Calculated properties

| Crystal | Symmetry | System | Functional | Result | experiment |
|---|---|---|---|---|---|
| RuCo6Ni | Pm | - | PET-OMat-S (machine-learned potential) | volume 11.3 A^3/atom | - |
| PbSnS2 | R-3m | +1.5% biaxial strain in the (11-20) plane | WC | calculated bandgap 0.00 eV | unstrained PbSnS2 (Pnma): optical gap 1.05 eV |